ScGa2PO7 in Cm, #8
functional: GGA-PBE
remark: doubtful
hole mass (harmonic mean over directions): 4.869 m_e

SnZnO2 in P4mm, #99, at 1.5 GPa
functional: DFT-LDA
hole mass (harmonic mean over directions): 0.811 m_e

SiGe3O8 in Immm, #71, biaxial ε∥ = -3%, (001) plane
functional: GLLB-SC
hole mass (harmonic mean over directions): 1.442 m_e

SnCd3Hf4O12 in Im-3
functional: GGA-PBEsol
hole mass (harmonic mean over directions): 1.868 m_e

GeZrO3 in I4/m
functional: r²SCAN+rVV10
remark: doubtful
hole mass (harmonic mean over directions): 1.923 m_e

BaSrHf2O6 in P4/mmm, #123, biaxial ε∥ = +2%, (001) plane
functional: GGA-PBE
remark: doubtful
hole mass (harmonic mean over directions): 1.303 m_e

K2CuAsCl6 in Fm-3m, #225
functional: rev-vdW-DF2
hole mass (harmonic mean over directions): 0.363 m_e
shear modulus (Hill average): 15.00 GPa
Young's modulus (Hill average): 39.68 GPa
elastic constant C11: 57.70 GPa
elastic constant C12: 27.20 GPa

MgCdZnO3 in P3m1, #156, +1.5% uniaxial deformation along [1-100]
functional: GLLB-SC
remark: doubtful
hole mass (harmonic mean over directions): 1.476 m_e

Ba2ZrTiO6 in P4/mmm, #123
functional: GGA-PBEsol
remark: doubtful
hole mass (harmonic mean over directions): 1.245 m_e

PbHgS2 in R3m, #160
functional: DFT-LDA
hole mass (harmonic mean over directions): 0.640 m_e

Hf2Zr2S3Se5 in P3m1, #156, biaxial ε∥ = +3%, (0001) plane
functional: DFT-LDA
remark: doubtful: the gap is so narrow that the bands may be inverted
hole mass (harmonic mean over directions): 0.511 m_e

NaAgCl2 in P3m1, #156
functional: GGA-PBEsol
hole mass (harmonic mean over directions): 1.325 m_e

Cs2Pb2Cl3Br3 in P-4m2, #115, at 1 GPa
functional: GGA-PBEsol
hole mass (harmonic mean over directions): 0.134 m_e

CsPbSnBr5 in Fmmm, #69
functional: GGA-PBE
hole mass (harmonic mean over directions): 1.831 m_e

Pb2HfTiO6 in I4mm, #107, at 7.5 GPa
functional: rev-vdW-DF2
remark: doubtful
hole mass (harmonic mean over directions): 0.436 m_e

laffittite (AgHgAsS3)
functional: DFT-LDA
remark: doubtful
hole mass (harmonic mean over directions): 0.944 m_e